Simulation summary

LaZn2 (P6/mmm), at 1 GPa by GGA-PBEsol -> volume change -1.701 %